copper beryllium aluminum telluride CuBe₂AlTe₄ (I4̄2m) / r2SCAN+rVV10 / volume 24.7 Å³/atom
D019 WIr₃ / GGA-PBEsol / shear modulus 214 GPa / Young's modulus 543 GPa
titanium tantalum carbide Ti₅TaC₃ (C2/m), (010) surface plane / the study of adsorption in HSE06 (starting from r2SCAN's structures) / adsorption energy of H by HSE06 -1.27 eV / adsorption energy of N by HSE06 -2.62 eV / adsorption energy of H less that of N by HSE06 1.34 eV
TeBrCl (P2₁/c) / r2SCAN+rVV10 / formation energy -0.34 eV/atom